Simulation summary

crystal	symmetry	case	theory	remark	result
Co4Rh	I4/m	at 16 GPa	PBEsol	-	volume 10.5 Å³/atom
Ir2GeSi	P4/nmm	-	mBEEF	-	energy of formation -0.22 eV/atom
Cr₂O₃	Immm, orthorhombic	two-up, one-down spin sequence	PBEsol+U	-	net moment 0.40 μB/atom
Cs₃CuGe₄	Pmmn, orthorhombic	-	r2SCAN	-	volume 35.6 Å³/atom
beta-Ag₃VO₄	-	-	r2SCAN	-	density 6.002 g/cm³; mean distance to the nearest neighbour 1.946 Å; lattice constant a 4.973 Å; lattice constant c 9.813 Å; mean distance from the V site to its 4 nearest neighbours 1.723 Å
TaVO4	Pmc21	-	MACE-MPA-0 (machine-learned potential)	without LO-TO splitting	top optical phonon 738 cm-1
Cd₂MgS₃	I4/mmm, tetragonal	-	SevenNet-l3i5 (machine-learned potential)	-	energy of formation -0.79 eV/atom
Au2CdGeS4	Pmn21	-1.6% biaxial strain in the (100) plane	PET-OMat-S (machine-learned potential)	-	energy relative to the unstrained cell 1.175 meV/atom; mean in-plane stress, positive in tension -0.468 GPa